DFT results

- MgTcO$_3$ [#148]: r2SCAN total magnetic moment per atom 0.00 Bohr magnetons per atom
- YVO$_3$ [#186]: r2SCAN+U (remark: the magnetic order is undecided) total magnetic moment per atom 0.00 Bohr magnetons per atom
- CoGa$_4$ [#139]: r2SCAN total magnetic moment per atom 0.00 Bohr magnetons per atom
- BiSbF [#14]: r2SCAN+rVV10 total magnetic moment per atom 0.00 Bohr magnetons per atom
- MnTe [P4/nmm]: r2SCAN+rVV10 total magnetic moment per atom 0.00 Bohr magnetons per atom
- CuIn$_2$Si$_2$N$_5$ [#36]: r2SCAN+rVV10 total magnetic moment per atom 0.00 Bohr magnetons per atom
- Cu$_2$Al$_2$O$_5$ [#33]: r2SCAN total magnetic moment per atom 0.00 Bohr magnetons per atom
- Rh$_3$SbTe$_5$ [#19]: r2SCAN+rVV10 total magnetic moment per atom 0.00 Bohr magnetons per atom